OH-terminated amorphous SiO2 (4.1 OH nm⁻²), band of the O-H stretch of hydrogen-bonded OH bonded to Si (the 2nd highest in wavenumber of 3 such; one mode per cell) at the reacting site after the step O-H* + SiMe3(NMe2) → O-SiMe2(NMe2)* + CH4, 1.5 nm² surface cell | rev-vdW-DF2 (remark: such values missed their lab check in r2SCAN+rVV10; one small patch, and a learned potential made the glass; the product may have lower forms) | harmonic wavenumber: 3182 cm-1
silicon (Si), N_i, charge 0, Cs symmetry, local vibrational mode: the 2nd highest of 4 | r²SCAN | harmonic wavenumber: 772 cm-1 | harmonic wavenumber (64-site cell, one k-point): 757 cm-1 | harmonic wavenumber (¹⁵N in place of ¹⁴N at the defect's N): 753 cm-1